First-principles data

Task: estimate the r²SCAN+SOC result for the (001) surface of BaY3Ru (Pmma) (19.9 Å film).
Answer: density of states within about 0.2 eV of the Fermi level 1.011 states/eV per atom